First-principles data

NbS2Te2W, 2D slab
functional: DFT (PBEsol)
mixing enthalpy ΔH$_{mix}$ with respect to NbWS$_4$ and NbWTe$_4$ in the same 2D structure: -9.202 meV/atom